Simulation summary

We ran PET-MAD-S 1.6 (machine-learned potential) on NbMoCN (P3m1) (-2.4% biaxial strain in the (0001) plane) and found that its energy difference ΔE with respect to the unstrained lattice is 17.59 meV atom⁻¹ and its average in-plane stress (σ_xx + σ_yy)/2 (tensile > 0) is -10.80 GPa. When CoAuCu2Sn4 (P2/m) (-3% isotropic strain within the (001) plane) is calculated with MACE-MPA-0 (machine-learned potential), the energy difference ΔE with respect to the unstrained lattice is 13.56 meV atom⁻¹ and the average in-plane stress (σ_xx + σ_yy)/2 (tensile > 0) is -3.693 GPa. We ran LDA on H2CdO2 (P-3m1) (+1% isotropic strain within the (0001) plane) and found that its energy difference ΔE with respect to the unstrained lattice is 0.938 meV atom⁻¹ and its average in-plane stress (σ_xx + σ_yy)/2 (tensile > 0) is 1.582 GPa. When MnFeCo6 (P4/mmm) (+1.6% equibiaxial strain in (110), other strain components zero) is calculated with MEAM (force field), the energy difference ΔE with respect to the unstrained lattice is 7.866 meV atom⁻¹ and the average in-plane stress (σ_xx + σ_yy)/2 (tensile > 0) is 6.734 GPa. When Ag2CuAl9 (P4/mmm) (+1.6% isotropic strain within the (001) plane) is calculated with EAM (force field), the energy difference ΔE with respect to the unstrained lattice is 2.667 meV atom⁻¹ and the average in-plane stress (σ_xx + σ_yy)/2 (tensile > 0) is 1.557 GPa. We ran GGA-PBEsol on B3As2Sb (P3m1) (-2.4% uniaxial strain along [0001], other dimensions held) and found that its energy difference ΔE with respect to the unstrained lattice is 8.657 meV atom⁻¹ and its applied uniaxial stress (σ > 0 for tension) is -7.744 GPa. We ran MACE-MPA-0 (machine-learned potential) on Al2SnO5 (Cmcm) (+1.6% equibiaxial strain in (001), other strain components zero) and found that its energy difference ΔE with respect to the unstrained lattice is 7.024 meV atom⁻¹ and its average in-plane stress (σ_xx + σ_yy)/2 (tensile > 0) is 5.986 GPa. We ran r²SCAN on MgGeN2 (P3m1) (+3% biaxial strain in the (0001) plane) and found that its energy difference ΔE with respect to the unstrained lattice is 21.01 meV atom⁻¹ and its average in-plane stress (σ_xx + σ_yy)/2 (tensile > 0) is 8.836 GPa. We ran Stillinger-Weber (force field) on Cd2Hg2S2TeSe (Pm) (uniaxially strained by +2.4% along [001], zero transverse strain) and found that its energy difference ΔE with respect to the unstrained lattice is 4.535 meV atom⁻¹ and its applied uniaxial stress (σ > 0 for tension) is 2.158 GPa. We ran GGA-PBEsol on La2InAl2Sb (Imm2) (-1% isotropic strain within the (001) plane) and found that its energy difference ΔE with respect to the unstrained lattice is 1.885 meV atom⁻¹ and its average in-plane stress (σ_xx + σ_yy)/2 (tensile > 0) is -1.102 GPa. When SnSiO4 (P2) (+0.8% isotropic strain within the (100) plane) is calculated with MACE-MPA-0 (machine-learned potential), the energy difference ΔE with respect to the unstrained lattice is 0.362 meV atom⁻¹ and the average in-plane stress (σ_xx + σ_yy)/2 (tensile > 0) is 0.498 GPa. We ran GGA-PBEsol on rutile VO2 (P42/mnm) (+2.4% biaxial strain in the (110) plane) (remark: doubtful) and found that its energy difference ΔE with respect to the unstrained lattice is 19.99 meV atom⁻¹. We ran MACE-MPA-0+D3(BJ) (machine-learned potential) on a free-standing 2D crystal of Sn5S9Se (biaxial in-plane strain ε = +2%) and found that its energy difference ΔE with respect to the unstrained lattice is 9.263 meV atom⁻¹ and its average in-plane stress σ_2D (+ tensile, − compressive) is 1.780 N/m. We ran RPBE on Cd2Hg2SeTe3 (Cm) (+1.12% shear deformation between [100] and [010]) and found that its energy difference ΔE with respect to the unstrained lattice is 0.133 meV atom⁻¹ and its shear stress is 0.109 GPa. When InAlSb2 (R3m) (ε_[0001] = -1%, uniaxial) is calculated with GGA-PBE, the energy difference ΔE with respect to the unstrained lattice is 0.777 meV atom⁻¹ and the applied uniaxial stress (σ > 0 for tension) is -0.746 GPa. When Hf2TiSe4Te2 (P3m1) (+2.4% isotropic strain within the (0001) plane) is calculated with rev-vdW-DF2, the energy difference ΔE with respect to the unstrained lattice is 9.939 meV atom⁻¹ and the average in-plane stress (σ_xx + σ_yy)/2 (tensile > 0) is 2.553 GPa. We ran EAM (force field) on AgCu2Au (P3m1) (+2.4% equibiaxial strain in (10-10), other strain components zero) and found that its energy difference ΔE with respect to the unstrained lattice is 13.96 meV atom⁻¹ and its average in-plane stress (σ_xx + σ_yy)/2 (tensile > 0) is 5.950 GPa. When CsH2PO4 (P21/m) (-0.75% biaxial strain in the (001) plane) is calculated with GGA-PBE, the energy difference ΔE with respect to the unstrained lattice is 0.458 meV atom⁻¹ and the average in-plane stress (σ_xx + σ_yy)/2 (tensile > 0) is -0.421 GPa. We ran HSEsol on CdZnO2 (P3m1) (+1.5% equibiaxial strain in (10-10), other strain components zero) (remark: doubtful: it includes the strain energy of another functional's geometry) and found that its energy difference ΔE with respect to the unstrained lattice is 14.32 meV atom⁻¹. When TaNbP2 (Imm2) (-2.4% biaxial strain in the (010) plane) is calculated with GGA-PBE, the energy difference ΔE with respect to the unstrained lattice is 19.01 meV atom⁻¹ and the average in-plane stress (σ_xx + σ_yy)/2 (tensile > 0) is -7.866 GPa. We ran PBE+D3(BJ) on ZnSe (P4/nmm) (-1.5% isotropic strain within the (001) plane) and found that its energy difference ΔE with respect to the unstrained lattice is 2.535 meV atom⁻¹ and its average in-plane stress (σ_xx + σ_yy)/2 (tensile > 0) is -1.208 GPa. When In2Ga2Sb3P (R3m) (ε_[11-20] = +3%, uniaxial) is calculated with PBE0 (remark: doubtful: it includes the strain energy of another functional's geometry), the energy difference ΔE with respect to the unstrained lattice is 8.518 meV atom⁻¹. When YAl3Ga2N6 (P3m1) (-1.2% isotropic strain within the (0001) plane) is calculated with GGA-PBEsol, the energy difference ΔE with respect to the unstrained lattice is 4.874 meV atom⁻¹ and the average in-plane stress (σ_xx + σ_yy)/2 (tensile > 0) is -6.908 GPa. When Sn2GeSiO8 (Cmmm) (ε_[001] = +2.4%, uniaxial) is calculated with MACE-MPA-0 (machine-learned potential), the energy difference ΔE with respect to the unstrained lattice is 5.381 meV atom⁻¹ and the applied uniaxial stress (σ > 0 for tension) is 6.689 GPa.